Computed values

PBEsol+DMFT gives CrFe$_{5}$Al$_{2}$ in I4/mmm (-1.2% uniaxial strain parallel to [001]) a maximum dynamically screened moment of a d shell in the paramagnetic state of 1.948 μB and a largest instantaneous d-shell magnetic moment of 2.400 μB. PBEsol+DMFT gives Y8Ni in P-62m a maximum dynamically screened moment of a d shell in the paramagnetic state of 0.021 μB, a largest instantaneous d-shell magnetic moment of 1.004 μB and a m*/m$_{band}$ of 1.008. PBEsol+DMFT predicts that GdPd3B in Pm-3m has a maximum dynamically screened moment of a d shell in the paramagnetic state of 0.029 μB, a largest instantaneous d-shell magnetic moment of 0.791 μB and a m*/m$_{band}$ of 1.020. PBEsol+DMFT gives Ti$_{4}$MoSi$_{3}$ in Cmmm (at 2 GPa) a maximum dynamically screened moment of a d shell in the paramagnetic state of 0.170 μB, a largest instantaneous d-shell magnetic moment of 1.681 μB and a m*/m$_{band}$ of 1.176. PBEsol+DMFT predicts that D022 VPt$_{3}$ in I4/mmm has a maximum dynamically screened moment of a d shell in the paramagnetic state of 0.654 μB, a largest instantaneous d-shell magnetic moment of 1.978 μB and a m*/m$_{band}$ of 1.400. PBEsol+DMFT gives Ti$_{3}$VRu$_{2}$Si$_{4}$ in Amm2 (+3% uniaxial strain parallel to [010]) a maximum dynamically screened moment of a d shell in the paramagnetic state of 0.827 μB, a largest instantaneous d-shell magnetic moment of 2.051 μB and a m*/m$_{band}$ of 1.454. PBEsol+DMFT gives Fe$_{4}$Co$_{2}$PdNi in Amm2 a maximum dynamically screened moment of a d shell in the paramagnetic state of 2.283 μB and a largest instantaneous d-shell magnetic moment of 2.615 μB. PBEsol+DMFT predicts that FeCoPd$_{4}$Si$_{10}$ in C2/m has a maximum dynamically screened moment of a d shell in the paramagnetic state of 0.357 μB, a largest instantaneous d-shell magnetic moment of 1.705 μB and a m*/m$_{band}$ of 1.192. PBEsol+DMFT gives CoNi$_{5}$ in C2/m a maximum dynamically screened moment of a d shell in the paramagnetic state of 1.291 μB, a largest instantaneous d-shell magnetic moment of 1.756 μB and a m*/m$_{band}$ of 2.525. PBEsol+DMFT gives Ti2AlC MAX phase in P63/mmc (-1% uniaxial strain along [0001]) a maximum dynamically screened moment of a d shell in the paramagnetic state of 0.020 μB, a largest instantaneous d-shell magnetic moment of 1.554 μB and a m*/m$_{band}$ of 1.102. PBEsol+DMFT gives V$_{3}$Ta$_{2}$Al in P4/mmm a maximum dynamically screened moment of a d shell in the paramagnetic state of 0.315 μB, a largest instantaneous d-shell magnetic moment of 1.945 μB and a m*/m$_{band}$ of 1.253. PBEsol+DMFT predicts that IrPd in I4$_{1}$/amd has a maximum dynamically screened moment of a d shell in the paramagnetic state of 0.043 μB, a largest instantaneous d-shell magnetic moment of 0.814 μB and a m*/m$_{band}$ of 1.033. PBEsol+DMFT gives Sr$_{3}$HfFe$_{2}$O$_{9}$ in P4/mmm a maximum dynamically screened moment of a d shell in the paramagnetic state of 3.779 μB and a largest instantaneous d-shell magnetic moment of 3.937 μB. PBEsol+DMFT predicts that ErTi$_{2}$Ga$_{4}$ in I4/mmm (ε$_{biax}$ = +0.5% in the (001) plane) has a maximum dynamically screened moment of a d shell in the paramagnetic state of 0.272 μB, a largest instantaneous d-shell magnetic moment of 1.657 μB and a m*/m$_{band}$ of 1.185. PBEsol+DMFT gives CuNi3S4 in P-43m a maximum dynamically screened moment of a d shell in the paramagnetic state of 0.161 μB, a largest instantaneous d-shell magnetic moment of 1.113 μB and a m*/m$_{band}$ of 1.330. PBEsol+DMFT predicts that La$_{2}$Ni$_{4}$CoSi$_{3}$ in P$\bar{4}$m2 (+5.4% shear, axes [100] and [001]) has a maximum dynamically screened moment of a d shell in the paramagnetic state of 1.462 μB and a largest instantaneous d-shell magnetic moment of 1.804 μB. PBEsol+DMFT predicts that RuFe$_{2}$ZnC in P4/mmm has a maximum dynamically screened moment of a d shell in the paramagnetic state of 1.383 μB, a largest instantaneous d-shell magnetic moment of 2.084 μB and a m*/m$_{band}$ of 3.606. PBEsol+DMFT gives RuNi$_{3}$Cu$_{4}$ in Cmm2 (+3.38% shear, axes [010] and [100]) a maximum dynamically screened moment of a d shell in the paramagnetic state of 0.437 μB, a largest instantaneous d-shell magnetic moment of 1.517 μB and a m*/m$_{band}$ of 1.772. PBEsol+DMFT gives MnCu$_{5}$Sb in P4/mmm a maximum dynamically screened moment of a d shell in the paramagnetic state of 3.486 μB and a largest instantaneous d-shell magnetic moment of 3.615 μB. PBEsol+DMFT predicts that Nb$_{3}$Cu in Pm$\bar{3}$n has a maximum dynamically screened moment of a d shell in the paramagnetic state of 0.176 μB, a largest instantaneous d-shell magnetic moment of 1.753 μB and a m*/m$_{band}$ of 1.155. PBEsol+DMFT predicts that V$_{3}$SeS in Cmcm has a maximum dynamically screened moment of a d shell in the paramagnetic state of 0.203 μB, a largest instantaneous d-shell magnetic moment of 1.875 μB and a m*/m$_{band}$ of 1.282. PBEsol+DMFT gives TaCoNi2Al4 in P4/mmm a maximum dynamically screened moment of a d shell in the paramagnetic state of 0.498 μB, a largest instantaneous d-shell magnetic moment of 1.513 μB and a m*/m$_{band}$ of 1.459. PBEsol+DMFT gives Ni$_{3}$GeTe$_{2}$ in P6$_{3}$/mmc a maximum dynamically screened moment of a d shell in the paramagnetic state of 0.084 μB, a largest instantaneous d-shell magnetic moment of 0.991 μB and a m*/m$_{band}$ of 1.255. PBEsol+DMFT gives Ta$_{5}$Cr$_{2}$ in R$\bar{3}$m a maximum dynamically screened moment of a d shell in the paramagnetic state of 0.303 μB, a largest instantaneous d-shell magnetic moment of 1.919 μB and a m*/m$_{band}$ of 1.126.